DFT results

When tetragonal W₃Ge₂Si₄ (space group I4/mmm) (ε_biax = +2.25% in the (001) plane, all other strains zero) is calculated with PET-OMAD-S (machine-learned potential), the E_strain is 20.33 meV/atom and the direction-averaged in-plane stress σ_ip (positive for tension) is 9.927 GPa. We ran PBE+D3(BJ) on hexagonal AlBNP (space group P6̄m2) ((0001)-plane biaxial strain: +1%) and found that its E_strain is 5.114 meV/atom and its direction-averaged in-plane stress σ_ip (positive for tension) is 5.744 GPa.